Computed values

formula, theory, magnitude of the transition state's imaginary frequency [cm-1], P-H distance in the transition state (breaking bond) [Å], P-N distance in the transition state (breaking bond) [Å], N-H distance in the transition state (forming bond) [Å]
gas-phase reaction PH2(NHMe) → PH + MeNH2, PBE0-D3(BJ), 1544, 1.586, 1.893, 1.298